First-principles data

amorphous Ga-Zn oxide (Ga:Zn = 5:1), Ga atom (bonded to 4 O; 3.42 Å from the defect) at interstitial H (charge +1; as a hydroxyl; nearest metals Ga at 2.5 Å, Ga at 2.5 Å, Ga at 2.8 Å, Zn at 3.1 Å and Zn at 3.3 Å) by r2SCAN (remark: not checked against measurements; a learned potential made the glass; without the cell's charged background, about 0.2 eV higher per unit of positive charge; with the core hole its sign may differ) → initial-state Ga 1s binding-energy shift (relative to its element's mean in the defect-free film) 0.16 eV, initial-state Ga 1s binding-energy shift (relative to the same atom without the defect) 0.10 eV